Compound; Space group; Case; Method; Remark; Defect formation enthalpy ΔHf [eV]
B₂O₆RaSn; R3̄, no. 148; neutral radium-site vacancy, 40-atom supercell, referenced to the pure elements; r²SCAN+D3(BJ)-ATM; doubtful: the cell's symmetry or starting geometry may have kept it from a lower structure; 11.48